crystal & space group & theory & result \\
\hline
WCrMn2Fe2Al2 & P-4m2 & DFT (r2SCAN) & tungsten 5d density of states at the Fermi energy per eV per tungsten atom 0.46; chromium 3d density of states at the Fermi energy per eV per chromium atom 0.97; manganese 3d density of states at the Fermi energy per eV per manganese atom 0.77; iron 3d density of states at the Fermi energy per eV per iron atom 1.33; aluminum 3p density of states at the Fermi energy per eV per aluminum atom 0.24 \\
HfFeAs & P4/nmm & DFT (r2SCAN) & hafnium 5d density of states at the Fermi energy per eV per hafnium atom 0.44; iron 3d density of states at the Fermi energy per eV per iron atom 0.37; arsenic 4s density of states at the Fermi energy per eV per arsenic atom 0.008; arsenic 4p density of states at the Fermi energy per eV per arsenic atom 0.048 \\
CaEu$_{2}$Cu$_{2}$O$_{6}$ & C2/c & r2SCAN+U & calcium 3d density of states at the Fermi energy per eV per calcium atom 0.003; europium 5d density of states at the Fermi energy per eV per europium atom 0.011; europium 4f density of states at the Fermi energy per eV per europium atom 0.77; copper 3d density of states at the Fermi energy per eV per copper atom 0.027; oxygen 2p density of states at the Fermi energy per eV per oxygen atom 0.057 \\
Y$_{3}$ScIr$_{8}$ & R3m & DFT (r2SCAN) & yttrium 4d density of states at the Fermi energy per eV per yttrium atom 0.41; scandium 3d density of states at the Fermi energy per eV per scandium atom 0.49; iridium 5d density of states at the Fermi energy per eV per iridium atom 0.52 \\
LaPd2BiSb & P4/nmm & DFT (r2SCAN) & lanthanum 5d density of states at the Fermi energy per eV per lanthanum atom 0.61; lanthanum 4f density of states at the Fermi energy per eV per lanthanum atom 0.12; palladium 4d density of states at the Fermi energy per eV per palladium atom 0.30; bismuth 6s density of states at the Fermi energy per eV per bismuth atom 0.066; bismuth 6p density of states at the Fermi energy per eV per bismuth atom 0.42; antimony 5s density of states at the Fermi energy per eV per antimony atom 0.023 \\
A-site-ordered perovskite CaCu$_{3}$Fe$_{4}$O$_{12}$ & Im$\bar{3}$ & r2SCAN+U & calcium 3d density of states at the Fermi energy per eV per calcium atom 0.005; copper 3d density of states at the Fermi energy per eV per copper atom 0.035; iron 3d density of states at the Fermi energy per eV per iron atom 0.10; oxygen 2p density of states at the Fermi energy per eV per oxygen atom 0.11 \\
La$_{4}$Bi$_{2}$TeSe & P2/m & r2SCAN+rVV10 & lanthanum 5d density of states at the Fermi energy per eV per lanthanum atom 0.64; lanthanum 4f density of states at the Fermi energy per eV per lanthanum atom 0.13; bismuth 6s density of states at the Fermi energy per eV per bismuth atom 0.002; bismuth 6p density of states at the Fermi energy per eV per bismuth atom 0.10; tellurium 5s density of states at the Fermi energy per eV per tellurium atom 0.005; tellurium 5p density of states at the Fermi energy per eV per tellurium atom 0.056 \\
BaCo$_{2}$GeP & I4mm & DFT (r2SCAN) & barium 5d density of states at the Fermi energy per eV per barium atom 0.33; cobalt 3d density of states at the Fermi energy per eV per cobalt atom 0.53; germanium 4s density of states at the Fermi energy per eV per germanium atom 0.026; germanium 4p density of states at the Fermi energy per eV per germanium atom 0.26; phosphorus 3p density of states at the Fermi energy per eV per phosphorus atom 0.22 \\
GdZnSn$_{2}$ & P4/nmm & DFT (r2SCAN) & gadolinium 5d density of states at the Fermi energy per eV per gadolinium atom 0.53; gadolinium 4f density of states at the Fermi energy per eV per gadolinium atom 0.044; zinc 3d density of states at the Fermi energy per eV per zinc atom 0.009; tin 5s density of states at the Fermi energy per eV per tin atom 0.034; tin 5p density of states at the Fermi energy per eV per tin atom 0.34 \\
YCoRhSi2 & I-4m2 & DFT (r2SCAN) & yttrium 4d density of states at the Fermi energy per eV per yttrium atom 0.60; cobalt 3d density of states at the Fermi energy per eV per cobalt atom 0.68; rhodium 4d density of states at the Fermi energy per eV per rhodium atom 0.33; silicon 3p density of states at the Fermi energy per eV per silicon atom 0.21 \\
TiAlGe & P4/nmm & DFT (r2SCAN) & titanium 3d density of states at the Fermi energy per eV per titanium atom 1.08; aluminum 3p density of states at the Fermi energy per eV per aluminum atom 0.099; germanium 4s density of states at the Fermi energy per eV per germanium atom 0.012; germanium 4p density of states at the Fermi energy per eV per germanium atom 0.18 \\
Fe$_{3}$Ni$_{4}$Pd & Pmma & DFT (r2SCAN) & iron 3d density of states at the Fermi energy per eV per iron atom 0.43; nickel 3d density of states at the Fermi energy per eV per nickel atom 0.34; palladium 4d density of states at the Fermi energy per eV per palladium atom 0.20 \\
HfFe$_{4}$Ag & F$\bar{4}$3m & DFT (r2SCAN) & hafnium 5d density of states at the Fermi energy per eV per hafnium atom 0.40; iron 3d density of states at the Fermi energy per eV per iron atom 0.23; silver 4d density of states at the Fermi energy per eV per silver atom 0.040 \\
Y$_{3}$Zr$_{3}$NbN$_{8}$ & R$\bar{3}$m & DFT (r2SCAN) & yttrium 4d density of states at the Fermi energy per eV per yttrium atom 0.24; zirconium 4d density of states at the Fermi energy per eV per zirconium atom 0.34; niobium 4d density of states at the Fermi energy per eV per niobium atom 0.23; nitrogen 2p density of states at the Fermi energy per eV per nitrogen atom 0.062 \\
CuNiMnTe$_{3}$ & P2$_{1}$/m & r2SCAN+rVV10 & copper 3d density of states at the Fermi energy per eV per copper atom 0.11; nickel 3d density of states at the Fermi energy per eV per nickel atom 0.80; manganese 3d density of states at the Fermi energy per eV per manganese atom 0.24; tellurium 5s density of states at the Fermi energy per eV per tellurium atom 0.009; tellurium 5p density of states at the Fermi energy per eV per tellurium atom 0.44 \\
Ca$_{4}$ScPd$_{5}$ & P4/mmm & DFT (r2SCAN) & calcium 3d density of states at the Fermi energy per eV per calcium atom 0.28; scandium 3d density of states at the Fermi energy per eV per scandium atom 0.77; palladium 4d density of states at the Fermi energy per eV per palladium atom 0.15 \\
Ba3Pd4Si4 & Immm & DFT (r2SCAN) & barium 5d density of states at the Fermi energy per eV per barium atom 0.47; palladium 4d density of states at the Fermi energy per eV per palladium atom 0.26; silicon 3p density of states at the Fermi energy per eV per silicon atom 0.69 \\
Zr2CN & C2/c & DFT (r2SCAN) & zirconium 4d density of states at the Fermi energy per eV per zirconium atom 0.31; carbon 2p density of states at the Fermi energy per eV per carbon atom 0.10; nitrogen 2p density of states at the Fermi energy per eV per nitrogen atom 0.098 \\
Ru$_{2}$Sb$_{3}$Te & Pm & DFT (r2SCAN) & ruthenium 4d density of states at the Fermi energy per eV per ruthenium atom 0.30; antimony 5s density of states at the Fermi energy per eV per antimony atom 0.011; antimony 5p density of states at the Fermi energy per eV per antimony atom 0.11; tellurium 5s density of states at the Fermi energy per eV per tellurium atom 0.013; tellurium 5p density of states at the Fermi energy per eV per tellurium atom 0.14 \\
YSc$_{2}$Cu$_{2}$ & Cmcm & DFT (r2SCAN) & yttrium 4d density of states at the Fermi energy per eV per yttrium atom 0.93; scandium 3d density of states at the Fermi energy per eV per scandium atom 1.13; copper 3d density of states at the Fermi energy per eV per copper atom 0.12 \\
HfTi$_{2}$Zn$_{9}$ & R$\bar{3}$m & DFT (r2SCAN) & hafnium 5d density of states at the Fermi energy per eV per hafnium atom 1.14; titanium 3d density of states at the Fermi energy per eV per titanium atom 0.96; zinc 3d density of states at the Fermi energy per eV per zinc atom 0.010 \\
MnNi$_{5}$ & Cmmm & DFT (r2SCAN) & manganese 3d density of states at the Fermi energy per eV per manganese atom 0.18; nickel 3d density of states at the Fermi energy per eV per nickel atom 0.63 \\
Y$_{3}$Rh$_{2}$AuZn$_{3}$ & P$\bar{6}$2m & DFT (r2SCAN) & yttrium 4d density of states at the Fermi energy per eV per yttrium atom 0.67; rhodium 4d density of states at the Fermi energy per eV per rhodium atom 0.25; gold 5d density of states at the Fermi energy per eV per gold atom 0.047; zinc 3d density of states at the Fermi energy per eV per zinc atom 0.005 \\
CoPt$_{3}$ & Cmmm & DFT (r2SCAN) & cobalt 3d density of states at the Fermi energy per eV per cobalt atom 0.39; platinum 5d density of states at the Fermi energy per eV per platinum atom 0.66 \\